We ran diffusion Monte Carlo on cohesion (with LDA's fixed nodes, against r²SCAN) on monoclinic Sr$_{3}$Al$_{2}$P$_{4}$ (C2/c) and found that its correction by diffusion Monte Carlo to the cohesive energy is -0.10 eV per atom.